HSE12s+SOC run on mercury(II) telluride (space group Pnma) finished: calculated E_gap = 0.73 eV; vs experimental value: HgTe (zincblende, F-43m): band gap 0.0 eV (298 K, zero-gap, direct)
DFT-r2SCAN run on Sc3Si (space group Pm-3m) finished: calculated E_gap = 0.00 eV